| crystal | symmetry | method | result |
|---|---|---|---|
| Y2Rh2Bi | P4/mbm | r2SCAN | shortest Rh–Rh distance 2.84 Å; shortest Y–Rh distance 2.84 Å; shortest Rh–Bi distance 3.00 Å |
| La3Au8Ga3 | C2/m | r2SCAN | shortest Au–Ga distance 2.54 Å; shortest La–Au distance 3.11 Å |
| FrMgAlF6 | Imma | r2SCAN | shortest Al–F distance 1.79 Å; shortest Mg–F distance 1.95 Å; shortest Fr–F distance 3.05 Å |
| PbThCl14 | P1 | r²SCAN+rVV10 | shortest Cl–Cl distance 2.00 Å; shortest Pb–Cl distance 2.40 Å; shortest Th–Cl distance 2.59 Å |
| ScFe4In | F-43m | r2SCAN | shortest Fe–Fe distance 2.49 Å; shortest Fe–In distance 2.94 Å; shortest Sc–Fe distance 2.94 Å |
| Ni5Al | C2/m | r2SCAN | shortest Ni–Ni distance 2.44 Å; shortest Ni–Al distance 2.48 Å |
| Ce4PaO10 | I4/m | r2SCAN | shortest Pa–O distance 2.30 Å; shortest Ce–O distance 2.35 Å |
| NiAu3Bi8 | R-3 | r²SCAN+rVV10 | shortest Ni–Bi distance 2.67 Å; shortest Au–Bi distance 2.82 Å |
| AuBrF2 | Pnna | r²SCAN+rVV10 | shortest Au–F distance 1.95 Å; shortest Au–Br distance 2.41 Å |
| C4H4Li2O6 | C2 | r²SCAN+rVV10 | shortest H–O distance 0.99 Å; shortest H–C distance 1.09 Å; shortest C–O distance 1.26 Å; shortest Li–O distance 1.88 Å |
| Mg14InGa | P4/mmm | r2SCAN | shortest Mg–Ga distance 3.07 Å; shortest Mg–Mg distance 3.09 Å; shortest Mg–In distance 3.11 Å |
| HfTi2Rh | P4/mmm | r2SCAN | shortest Ti–Rh distance 2.68 Å; shortest Hf–Ti distance 2.96 Å |
| NaMoH2F8 | Cccm | r²SCAN+U | shortest H–F distance 0.95 Å; shortest Mo–F distance 1.87 Å; shortest Na–F distance 2.35 Å |
| RbTl(SO4)2 | R32 | r2SCAN | shortest S–O distance 1.45 Å; shortest Tl–O distance 2.25 Å; shortest Rb–O distance 2.98 Å |
| Zr4InSnN2 | P-6m2 | r2SCAN | shortest Zr–N distance 2.26 Å; shortest Zr–Sn distance 3.06 Å; shortest Zr–In distance 3.13 Å |
| CuPaSe3 | Cmcm | r2SCAN | shortest Cu–Se distance 2.38 Å; shortest Pa–Se distance 2.82 Å |
| Ba2Pt3AuSn4 | P-4m2 | r2SCAN | shortest Pt–Sn distance 2.70 Å; shortest Au–Sn distance 2.75 Å; shortest Ba–Pt distance 3.56 Å |
| YScMg2Au4 | R-3m | r2SCAN | shortest Sc–Au distance 2.79 Å; shortest Mg–Au distance 2.87 Å; shortest Y–Au distance 2.99 Å |
| BaPdIn6 | P4/mmm | r2SCAN | shortest In–In distance 2.80 Å; shortest Pd–In distance 2.83 Å; shortest Ba–In distance 3.69 Å |
| SrAu6Ge3 | R3 | r2SCAN | shortest Au–Ge distance 2.47 Å; shortest Sr–Ge distance 3.10 Å |
| Ca3GaAs3 | Cmce | r²SCAN+rVV10 | shortest Ga–As distance 2.45 Å; shortest Ca–As distance 2.95 Å |
| MgPd2Au | P4/mmm | r2SCAN | shortest Mg–Pd distance 2.79 Å; shortest Pd–Au distance 2.79 Å |
| TiAg3Au6 | P21/m | r2SCAN | shortest Ti–Au distance 2.80 Å; shortest Ag–Au distance 2.85 Å; shortest Au–Au distance 2.85 Å |
| Cu6Al | R-3 | r2SCAN | shortest Cu–Cu distance 2.45 Å; shortest Cu–Al distance 2.52 Å |